Calculated properties

Calculations on the (100) surface of LaAg2Zn2 (space group I4/mmm) (4.3 Å film) with HSE06 yield a workfunction of 3.65 eV.

With rSCAN, we obtain for Ga3Al4P6As (space group R3m) a computed max. energy gap near E_F of 1.450 eV and a computed highest occupied to lowest unoccupied eigenvalue gap of 1.450 eV.

Calculations on CoNiZnGe (space group F-43m) with HSE06 yield a net magnetic moment μ of 0.42 Bohr magnetons per atom.

With GAM, we obtain for a (010) film of ScHfAu4 (about 9 Å thick ({100} on the underlying tetragonal axes), with Ag for the outermost Au) a density of states N(E) averaged over approximately E_F ± 0.2 eV of 0.547 states/eV per atom.

Calculations on fluorite-type platinum dialuminide (space group Fm-3m) with WC yield a density of states N(E) averaged over approximately E_F ± 0.4 eV of 0.390 states/eV per atom.

Calculations on a sheet of SnGeO3 (space group R-3) (1 layer thick) with r²SCAN+rVV10 yield an effective mass of electrons of 0.92 m_e.

Calculations on TiVCrMn (space group P4mm) with PBEsol yield a lowest Γ-point phonon frequency excluding acoustic modes (imaginary reported as negative) of 168.9 cm^-1.

With PBEsol, we obtain for the (11-20) surface of Ba2SnTe3 (space group P-3m1) (7.1 Å film) a surface energy γ of 0.54 J m-2.

Calculations on Ba5Zn4Ga(110) surface (space group P4/mmm) (thickness t = 8.5 Å) with PBEsol yield a workfunction of 2.59 eV.

Calculations on V5B2Ge (space group Fmmm) with HSE06 yield a density of states N(E) averaged over approximately E_F ± 0.4 eV of 0.315 states/eV per atom.

With HSEsol+SOC, we obtain for CaY2Se4(110) surface (space group Imma) (thickness t = 5.8 Å) a computed lowest direct band-gap energy E_dir of 2.898 eV.

Calculations on SnHg3S4(100) surface (space group I-42m) (thickness t = 9.0 Å) with optB88-vdW yield a workfunction of 4.03 eV.